Simulation summary

| formula | space group | system | experimental value | method | remark | electron effective mass m* [m_e] |
|---|---|---|---|---|---|---|
| Mg2SnSiO6 | #146 | - | - | r2SCAN | - | 0.40 |
| Al4Ga3As7 | #160 | - | - | PBE | - | 0.06 |
| caesium lead triiodide (CsPbI3) | #140 | uniaxially strained by +3.6% along [100] | - | rSCAN | - | 0.19 |
| CsRbPb2Cl6 | #123 | - | - | PBEsol | - | 0.25 |
| epsilon-InSe | P-6m2 | - | InSe (phase not stated): electron mass = 0.143 m_e | PBE+D3(BJ) | doubtful: the gap is so narrow that the bands may be inverted | 0.06 |
| Sr3ZrHfTiO9 | #38 | +1.5% equibiaxial strain in (100), other strain components zero | - | r2SCAN | - | 0.86 |
| ordered HfS1.2Se0.8 | #8 | biaxially strained by -2% in the (001) plane | - | PBE+D3(BJ) | doubtful: the gap is so narrow that the bands may be inverted | 0.42 |
| Au2BiSbS4 | #9 | uniaxially strained by +0.5% along [001] | - | PBE | doubtful | 0.85 |
| ordered Sn0.5Si0.5O2 | #3 | uniaxially strained by -2% along [010] | - | mBJ | - | 0.65 |
| Ba2SrZr3O9 | #65 | - | - | PBE | - | 0.51 |
| ordered Si0.625Ge0.375 | #215 | biaxially strained by -2.4% in the (111) plane | - | revPBE | - | 0.32 |
| ordered Cd0.75Zn0.25Te | #8 | biaxially strained by -1.5% in the (001) plane | - | PBEsol | - | 0.07 |
| zinc metasilicate (ZnSiO3) | #72 | uniaxially strained by +1% along [010] | - | LDA | - | 0.45 |
| W3MoS8 | Imm2 | -2% uniaxial strain along [100] | - | PBE+D3(BJ) | doubtful | 0.51 |
| In2GaAlO6 | #8 | - | - | vdW-DF-cx | - | 0.22 |
| B3Al3P5As | #25 | - | - | PBE | doubtful | 0.42 |
| caesium hexafluorobismuthate (CsBiF6) | #148 | - | - | PBE+D3(BJ) | - | 1.02 |
| K2TaNbO6 | #160 | biaxially strained by -1.5% in the (0001) plane | - | LDA | doubtful | 0.46 |
| zinc metatitanate (ZnTiO3) | #12 | same cell size and shape as ZnSnO3 | - | PBE | - | 1.40 |
| Mo4S7Se | P3m1 | at 2 GPa | - | optB88-vdW | - | 0.60 |
| CsLiSO | #156 | same cell size and shape as RbLiSO | - | AM05 | - | 0.74 |
| Ta3VO10 | #6 | biaxially strained by +1.6% in the (001) plane | - | PBE | doubtful | 3.15 |
| palladium ditelluride (PdTe2) | - | two-dimensional crystal | - | PBEsol | doubtful | 1.27 |
| Sb2SeTe2 | - | sheet, -0.75% uniaxial strain along a shortest lattice vector | - | r2SCAN | - | 0.12 |
| 8H-carborundum | - | - | SiC (α, wurtzite, P63mc): electron mass = 0.6 m_e | PBE | - | 0.38 |
| V2MnCoBi2 | #160 | - | - | PBE | doubtful: the gap is so narrow that the bands may be inverted | 0.66 |
| ordered Cs0.5Rb0.5Br | #123 | same cell size and shape as CsRbCl2 | - | AM05 | - | 0.34 |
| HfZr2TiO8 | #121 | uniaxially strained by -3% along [100] | - | PBEsol | - | 3.09 |
| LaLuAl2O6 | I-42m | at 1.5 GPa | - | PBE+D3(BJ) | - | 0.73 |
| hexagonal CsMgCl3 | P63/mmc | +0.5% biaxial strain in the (0001) plane | - | r2SCAN | - | 0.39 |
| NaZnHBr2 | #47 | - | - | r²SCAN+D3(BJ) | - | 0.69 |
| ordered In1.5Ga0.5O3 | #155 | +2.25% equibiaxial strain in (10-10), other strain components zero | - | PBEsol | - | 0.14 |